Task: estimate the r2SCAN+rVV10 result for the band of the Si-O stretch of OH bonded to Si (mixed with the motion of the slab's own bonds; 4 modes per cell) at the reacting site before the step O-H* + SiMe3(OMe) → O-SiMe2(OMe)* + CH4 on amorphous SiO2 with 4.1 OH per nm² (1.5 nm² cell) (remark: one small patch, and a learned potential made the glass).
Answer: average length of the stretching bonds 1.618 Å, Cartesian interatomic force constant along the bond 28.2 eV/Å² and contrib. of named motion to band 78 %

Q: What does DFT-r2SCAN give for a Zn atom (bonded to 4 O; 3.78 Å from the defect) at an O vacancy holding one H (charge +1; as H on metal; the missing O was bonded to 3 Ga; nearest metals Ga at 1.8 Å, Ga at 1.9 Å, Ga at 2.5 Å, Zn at 3.4 Å and Zn at 3.6 Å) in amorphous Ga-Zn oxide (Ga:Zn = 1:2) (remark: not checked against measurements; a learned potential made the glass; includes a lasting rearrangement of the glass; without the cell's charged background, about 0.2 eV higher per unit of positive charge; with the core hole its sign may differ)?
A: The ΔE_B(Zn 1s, initial state) with respect to the pristine-film Zn average is 0.15 eV and the Zn 1s binding energy shift without final-state effects, relative to the same atom in the absence of the defect is 0.42 eV.

Q: What does harmonic transition-state theory on RPBE//rev-vdW-DF2 give for the reaction AlH2* + CuI* → AlH2I* + Cu* on Cu(111)?
A: The log10 of the forward rate coefficient in s⁻¹ per surface site at 200 °C, for unit coverages of the reactants is 10.9, the log10 of the forward rate coefficient in s⁻¹ per surface site at 300 °C, for unit coverages of the reactants is 11.1, the log10 of the forward rate coefficient in s⁻¹ per surface site at 400 °C, for unit coverages of the reactants is 11.3 and the log10 of the reverse reaction rate per site in s⁻¹ at unit coverages and 300 °C is 11.2.

Task: estimate the r2SCAN+rVV10 result for a surface Si atom (bonded to 3 C, and to O of the adsorbate; 0.1 Å below the adsorbate-free surface's top heavy atom) beside intact adsorbed acetylacetone (enol) on bare 4H-SiC(11-20) (coverage 0.93 per nm²) (remark: at best metastable, as a reacted form is lower).
Answer: minimum Si–C bond length 1.80 Å, maximum bond distance r_max(Si–C) 1.91 Å and Si(surface)-O(adsorbate) bond distance 1.67 Å

Task: estimate the DFT-r2SCAN result for niobium trialuminide in I4/mmm, No. 139 (D0_22 structure, biaxial tension in (100) with ε₁₁ = ε₂₂, σ₃₃ = 0 along the plane normal) (remark: not checked against measurements; approximate; only a few wavevectors were tested).
Answer: Cauchy stress at the first lattice instability (soft-phonon type) 17.0 GPa and biaxial engineering strain at first instability 9.6 %

Q: What does DFT-r2SCAN give for an O atom (neighbours Ga at 1.82 Å (which has 4 O), In at 2.11 Å (5 O), In at 2.12 Å (6 O); 2.75 Å from the defect) at an O vacancy (charge +2; the missing O was bonded to 1 In and 2 Ga; nearest metals In at 2.2 Å, Ga at 2.4 Å, Ga at 3.2 Å, In at 3.7 Å and Ga at 3.8 Å) in amorphous phase of In-Ga-Zn-O with 3:2:1 cation stoichiometry (remark: such values missed their lab check; a learned potential made the glass; the sign means little, as η is near 1)?
A: The electric quadrupole coupling constant C_Q of the O-17 nucleus is -3.42 MHz and the asymmetry η_Q of the quadrupole coupling tensor is 0.94.

Q: What does DFT-PBEsol give for a Cu monomer at a close-packed step on Au(100)?
A: The energy change for attachment to the step from the lower terrace, relative to the terrace site is -0.171 eV.

Q: What does RPBE on r2SCAN geometries give for In_Hf in hafnium(IV) carbide in Fm-3m, No. 225 (remark: not checked against measurements)?
A: The solution energy of In relative to bulk In and bulk Hf is 6.18 eV.

Q: What does PW6B95-D3(BJ)//ωB97X-D3(BJ) give for the reactant complex of the gas-phase ligand exchange Ru(acac)2(CO)2 + AlCl3 → Ru(acac)Cl(CO)2 + Al(acac)Cl2 (singlet; acac: acetylacetonate) (remark: not checked against measurements)?
A: The H(298 K) − ΣH(free reactants, 298 K) is -144.9 kJ/mol.

Task: estimate the PBEsol ΔSCF on r2SCAN+rVV10 geometries result for a surface Al atom (bonded to 3 N and F; 1.8 Å below the adsorbate-free surface's top heavy atom; Al-N 1.86 to 1.93 Å, Al-F 1.90 Å) beside intact adsorbed AlCl3 on AlN(0001), with three F for every four top Al atoms (coverage 1.00 per nm²) (remark: its lab check passed, but had no case like this; the slab has an unscreened polarization field; partly dissociated, with a bond stretched by over 18%; the slab's own field lowers the top's lines by roughly 0.55 eV against the substrate's; at best metastable, as a reacted form is lower; a bond of the surface opens).
Answer: binding energy offset of the aluminum 2p3/2 photoemission peak from the substrate's own peak 0.79 eV

Task: estimate the RPBE ΔSCF on r2SCAN+rVV10 geometries result for a Cl atom (bonded to Nb, and to Ru of the surface; one of 2 alike) of intact adsorbed NbCl5 on Ru(0001), with a quarter layer of O in hcp hollows (2×2) (coverage 0.99 per nm²) (remark: not checked against measurements).
Answer: ΔE_B(Cl 2p3/2) + Φ(adsorbate-free surface), relative to the average over 5 Cl bonded to Nb in gaseous NbCl5 -2.14 eV

Q: What does HSE06 on r2SCAN geometries give for I-doped β-Ga2O3 (C2/m, 5.56% of O sites substituted, 3.2×10²¹ cm⁻³) (q = 0 dopants in a periodic supercell, 3 Ga first neighbours incl. 1 tetrahedral Ga, undoped-host r2SCAN lattice parameters, scalar-relativistic) (remark: not checked against measurements; the mass is rough, as the band is strongly mixed)?
A: The Fermi-surface band velocity as a fraction of the undoped band's, corrected for folding by the dopant superlattice is 0.95.

Task: estimate the r2SCAN on HSE06 geometries result for the N_As–H_i pair in ZB gallium monoarsenide (charge 0, spin 1/2, about C3v symmetry, nucleus: As with 4 Ga at 2.45 to 2.48 Å, 8.4 Å from the atom with the most spin, mean of 6 alike).
Answer: quadrupole coupling constant e²qQ/h of ⁷⁵As 11.2 MHz and net spin within the atom's Voronoi cell 0.001 electrons

Q: What does PBEsol on r2SCAN geometries give for vacancy-assisted platinum migration in zirconium boride in P6/mmm, No. 191 (occupying the Zr lattice site, associated with a missing Zr atom) (remark: the same calculation in r2SCAN missed its lab check; may not be converged with the cell's size; an upper bound)?
A: The activation energy of diffusion at a fixed vacancy concentration is 4.19 eV.

Q: What does LAK ΔSCF on r2SCAN geometries give for a Zn atom (neighbours O at 1.93, 1.94 and 1.95 Å; H at 1.65 Å; nearest metal In at 2.91 Å; 1.65 Å from the defect) at an O vacancy holding two H (charge +2; as one H on metal and a hydroxyl; the missing O was bonded to 2 In and 1 Zn; nearest metals Zn at 1.9 Å, In at 2.0 Å, In at 2.0 Å, In at 3.2 Å and Zn at 3.9 Å) in amorphous In-Zn mixed oxide with a molar In-to-Zn ratio of 1:2 (remark: not checked against measurements; a learned potential made the glass; without the cell's charged background, about 0.2 eV higher per unit of positive charge)?
A: The Zn 2p chemical shift in binding energy, referenced to the average of all Zn sites in the defect-free film is 0.32 eV.

Q: What does ωB97M-V/SMD//B3LYP-D4 give for the second transition state in the aqueous cleavage of the Si-N bond of SiCl(OH)2-NHSiH3 (a cluster model of nitride with leftover Cl) by H2PO4⁻ (3 further explicit waters, etchant at 1 mol/L, associative path; at this point: H transfer)?
A: The Si-N Wiberg bond order (bond to the leaving group) is 0.62, the central Si atomic charge (IAO) is 1.75 e and the intrinsic atomic orbital (IAO) charge of the departing nitrogen is -1.08 e.

Task: estimate the r2SCAN on HSE06 geometries result for Nb on Zr's site in monoclinic ZrO2 in P21/c (charge 0, spin 1/2, about C1 symmetry, nucleus: O with 1 Nb at 2.00 Å and 2 Zr at 2.10 to 2.15 Å, 2.0 Å from the atom with the most spin) (remark: in a test radical the isotropic part was over 25% off the all-electron value).
Answer: isotropic part of the ¹⁷O hyperfine tensor 0.90 MHz and anisotropic ¹⁷O hyperfine coupling constant b (A∥ = a + 2b) -3.33 MHz

Q: What does r2SCAN+rVV10 give for a C atom (in C12H33HfN4; bonded to 3 H and N; C-N 1.48 Å) of reacted Hf(NEtMe)4 (turned into C12H33HfN4 (with H from the slab, on O)) on OH/NH-terminated β-Si3N4(0001) with 6.0 OH nm⁻² and 6.0 NH nm⁻² (surface concentration Γ = 0.67 nm⁻²) (remark: the surface is metastable, as it has a lower form; other products may be lower)?
A: The carbon–hydrogen bond length is 1.09 Å and the vertical offset Δz from the highest non-H atom of the pre-adsorption surface is 1.9 Å.

Task: estimate the transition-state theory on RPBE with r2SCAN+rVV10's prefactor result for a Ni monomer at a close-packed step on Ag(100) (remark: the same calculation in r2SCAN+rVV10 missed its lab check on barriers; the adatom is metastable, as it's lower once it enters or rearranges the surface; functionals disagree on its spin).
Answer: single-path rate of terrace migration by hopping at 25 °C 2.0 s⁻¹, single-path rate of terrace migration by hopping at 100 °C 590 s⁻¹, single-path rate of terrace migration by hopping at 250 °C 390000 s⁻¹ and single-path rate of terrace migration by hopping at 400 °C 1.4e+07 s⁻¹

Task: estimate the HSE06 on r2SCAN geometries result for a Ga atom (bonded to 4 O; 3.73 Å from the defect) at an O vacancy (charge +2; the missing O was bonded to 2 In and 1 Zn; nearest metals In at 2.3 Å, In at 2.5 Å, Zn at 2.8 Å, Ga at 2.9 Å and Ga at 3.0 Å) in amorphous phase of In-Ga-Zn-O with 2:1:3 cation stoichiometry (remark: such values missed their lab check; a learned potential made the glass).
Answer: ⁷¹Ga quadrupole coupling constant (C_Q) -14.2 MHz

Q: What does DFT-HSE06 give for a Si dangling bond (backed by one Ge, one O and one Si) with As in place of the Si near the interface of HfO2/SiO2 on Si0.5Ge0.5(001) strained to Si (Si0.5Ge0.5 side, 0.6 Å from interface 1, i.e. the upper (001) face of Si0.5Ge0.5 meeting SiO2) (remark: one site in one model; not checked against measurements)?
A: The passivation reaction energy (negative if exothermic) exchanging atoms with grey As and Si (Fermi level at mid-gap of Si0.5Ge0.5) is -0.05 eV.

Task: estimate the DFT-r2SCAN result for In_i near the a-Al2O3/a-InGa3Zn2O8 interface (depth of 4.9 Å in amorphous Al2O3 from interface 2, 5 O neighbor(s) in charge state +3, 2 O neighbor(s) in charge state +1) (remark: one site in one model; includes a wider rearrangement of the stack; the defect moves or rebonds away from this site; the same calculation in HSE06 missed its lab check).
Answer: U_eff (q = +2) -0.19 eV

Task: estimate the ωB97M-V/C-PCM//B3LYP-D4 result for the breaking of the silicon-silicon bond in Si(SiH3)(OH)2-SiH3 (a molecular model of silicon) by the HF2⁻ ion in water (no extra explicit H2O, [etchant] = 1 M, associative mechanism) (remark: this method missed its lab check; the change with temperature is unreliable; with so few waters the barrier may be far off).
Answer: log₁₀(k_TST/s⁻¹) per bond (80 °C, [etchant] = 1 M) 7.9

Task: estimate the DFT (LDA) result for polar orthorhombic (Pca21) HfO2 with Y on 6.25% of the cation sites and compensating vacancies on 1.56% of the O sites, with the dopants filling adjacent cation planes in turn, normal to the polar phase's b axis (stress-free, Hf30Y2O63 cell, single domain, axis 1 the long one and 3 along the polarization as counted from fluorite) (remark: not checked against measurements).
Answer: elastic stiffness C44 91 GPa, elastic stiffness C55 89 GPa and elastic stiffness C66 129 GPa